Task: estimate the r2SCAN result for an O atom (bonded to 2 In and 1 Zn; to 2 In and 2 Zn without the defect; 3.41 Å from the defect) at an O vacancy holding two H (charge +2; as one H on metal and a hydroxyl; the missing O was bonded to 1 In, 1 Ga and 2 Zn; nearest metals Ga at 1.8 Å, Zn at 2.1 Å, In at 2.3 Å, Zn at 2.5 Å and Zn at 3.3 Å) in a-InGaZnO₄ (cooling rate 270 K/ps) (remark: not checked against measurements; a learned potential made the glass; without the cell's charged background, about 0.2 eV higher per unit of positive charge; with the core hole its sign may differ).
Answer: initial-state O 1s binding energy relative to the average for oxygen in the defect-free film -0.55 eV and O 1s binding energy shift without final-state effects, relative to the same atom in the absence of the defect 0.04 eV